[HSE06] (100)-oriented PdCo2Si2 surface (P4/mbm, #127), 6.6 Å film: theoretical band gap = 0.00 eV
[r²SCAN] ZrY2P3 (I4/mmm, #139): theoretical band gap = 0.00 eV
[HSE06] (110)-oriented ZrY2As3 surface (I4/mmm, #139), 5.6 Å film: theoretical band gap = 0.00 eV
[HSE06] K5RbAs2 (P3m1, #156): theoretical band gap = 0.62 eV
[HISS] (001)-oriented Mg2GeO4 surface (Fddd, #70), 5.4 Å film: theoretical band gap = 5.39 eV [observed: Mg2GeO4 (spinel, Fd-3m): optical gap = 5.1 eV (film, spectroscopic ellipsometry)]
[PBEsol] (101)-oriented Ga3Ti5 surface (I4/mcm, #140), 4.4 Å film: theoretical band gap = 0.00 eV
[r2SCAN+SOC] (010)-oriented ZrHf3C2N2 surface (C2/m, #12), 8.1 Å film: theoretical band gap = 0.00 eV
[SOGGA] Pt3Al2 (P63/mmc), (0001) surface, 19.4 Å film: theoretical band gap = 0.00 eV
[r2SCAN+rVV10] (010)-oriented Ni3CoFe2 surface (Cmmm, #65), 15.7 Å film: theoretical band gap = 0.00 eV
[HSE06] (100)-oriented AlB2P2As surface (I-4m2, #119), 6.9 Å film: theoretical band gap = 0.16 eV
[LDA] Li3MgRh4Zn4 (Cm): theoretical band gap = 0.00 eV
[optPBE-vdW] WNb2, (001)-oriented film, about 10 Å thick, with Ta for the outermost Nb: theoretical band gap = 0.00 eV